Task: estimate the HSE06 hybrid DFT result for a near-interfacial O_i defect in the SiO2-on-4H-SiC(11-20) structure (1.4 Å into the 4H-SiC from interface 1, bonded to 2 Si at charge +2, bonded to 3 Si at charge -2) (remark: one site in one model; one charge is only metastable; includes a wider rearrangement of the stack; its rebonding leaves an atom further out short of a bond; the defect moves or rebonds away from this site; this method missed its lab check).
Answer: trap energy E_T − E_V for the +2/+1 transition, with E_V of 4H-SiC -0.06 eV, E_C − ε(+2/+1) of 4H-SiC 3.20 eV, E_t − E_v (+2/+1), a-SiO2 2.34 eV and thermodynamic transition level (+2/+1), energy below the conduction band minimum of amorphous SiO2 5.13 eV